silicon (100) surface in the 2×1 reconstruction with one bromine atom at each end of every dimer, etch step (*Si)2(*SiBr)SiBr + NH3(g) → (*Si)2(*SiBr)Si(NH2) + HBr(g) (NH3 replacing Br), 1.18 nm² surface cell / r2SCAN+rVV10 (remark: this method missed its lab check on barriers) / activation barrier (from the adsorbed state) 0.44 eV / transition-state energy (relative to the separated reactants) 0.24 eV / reverse barrier (from an intermediate) 0.21 eV / overall barrier (largest rise from any state to a later one, desorption included) 0.59 eV
α-cristobalite SiO2(101) slab with 4.9 single Si–OH groups per square nanometer of surface, reaction OH* + tBuOH → OtBu* + H2O (surface group's replacement), 1.63 nm² supercell / rev-vdW-DF2//r2SCAN+rVV10 (remark: not checked against measurements) / activation barrier (from the adsorbed state) 1.47 eV / transition-state energy (relative to the separated reactants) 0.57 eV / reverse barrier (from the adsorbed products) 1.30 eV
AlN(10-10) surface without adsorbates, reaction GeH4(g) → GeH3* + H* (dissociative adsorption; GeH3 goes to the N atom and H to the Al atom) at two bonded surface atoms (bare Al and bare N), 1.23 nm² surface cell / ωB97M-V//r2SCAN+rVV10 (remark: r2SCAN+rVV10 missed its lab check on barriers) / activation barrier (from the adsorbed state) 0.36 eV / transition-state energy (relative to the separated reactants) -0.21 eV / reverse barrier 1.87 eV
amorphous CaMgSi2O6, reaction Ca-O + NH3 → Ca-NH2 + H-O of one molecule with one Ca-O bond, at one 2.31 Å bond picked for a low transition state and for a low product, with the attacked Ca bonded to 6 O, and the leaving O to 1 Si and 2 Ca at angles of 108° and 132° to the bond / r2SCAN on r2SCAN+rVV10 geometries (remark: barely checked against measurements; a learned potential made the glass; other bonds change too; probably about 0.2 eV too low, to judge by coupled cluster on molecules; the search is unsure in glasses with a metal; includes the molecule's move from another atom, where it may react more easily; the attacked bond doesn't fully break) / activation barrier (from the molecule's lowest state beside the bond) 1.09 eV